Calculations on B1 scandium nitride (+1.5% shear strain between [001] and [110]) with PET-OMAD-S (machine-learned potential) yield a lowest optical phonon at the zone centre (negative if imaginary) of 338.5 cm⁻¹.
With SevenNet-0+D3(BJ) (machine-learned potential), we obtain for KLaSn2O6 (Amm2, No. 38) a lowest optical phonon at the zone centre (negative if imaginary) of 32.28 cm⁻¹.
With SevenNet-0 (machine-learned potential), we obtain for Ag2NiSn (Pmmn, No. 59) a lowest optical phonon at the zone centre (negative if imaginary) of 16.85 cm⁻¹.
With GFN1-xTB (tight binding), we obtain for NiSi2 (Fm-3m) (-1% biaxial strain in the (111) plane) a lowest optical phonon at the zone centre (negative if imaginary) of 170.1 cm⁻¹.
Calculations on PZO (P4mm, No. 99) with DFT (PBE) yield a lowest optical phonon at the zone centre (negative if imaginary) of -51.31 cm⁻¹.
With MACE-MPA-0 (machine-learned potential), we obtain for ScAuTi2O6 (I-42m, No. 121) a lowest optical phonon at the zone centre (negative if imaginary) of -227.6 cm⁻¹.
Calculations on dicobalt silicide (Fm-3m, No. 225) with DFT (PBE) yield a lowest optical phonon at the zone centre (negative if imaginary) of 237.1 cm⁻¹.
With GFN1-xTB (tight binding), we obtain for ordered PbSe0.5Te0.5 (R-3m, No. 166) a lowest optical phonon at the zone centre (negative if imaginary) of -41.35 cm⁻¹.
With DFT (PBE), we obtain for LiCoF4 (P21/c) (-2% uniaxial strain along [100]) (remark: not the ground state) a lowest optical phonon at the zone centre (negative if imaginary) of 68.46 cm⁻¹.
With DFT (PBE), we obtain for TiSn3O8 (Immm, No. 71) a lowest optical phonon at the zone centre (negative if imaginary) of 98.15 cm⁻¹.
Calculations on BAlP2 (P-4m2, No. 115) with PET-OMat-S (machine-learned potential) yield a lowest optical phonon at the zone centre (negative if imaginary) of 201.5 cm⁻¹.
Calculations on ordered HfVGe0.5Si0.5 (P4mm, No. 99) with SevenNet-l3i5 (machine-learned potential) yield a lowest optical phonon at the zone centre (negative if imaginary) of 85.72 cm⁻¹.